First-principles data

Compound  System  Method  Remark  log10 of the reverse rate constant in s⁻¹ at 300 °C, per site at unit coverages
the reaction Ir(cyclo[C(CH2CH2)CHCHCHCH])(cod)* → Ir(cod)* + cyclo[C(CH2CH2)CHCHCHCH]* on Ir(100)  cod: 1,5-cyclooctadiene  harmonic transition-state theory on optB88-vdW//rev-vdW-DF2  the same calculation in rev-vdW-DF2 missed its lab check on barriers; close to its periodic image, so may depend on the cell's size; the barrier may be far too high, as the path may not begin at the reactant's lowest pose; no saddle, as the path falls straight to the products  -2.5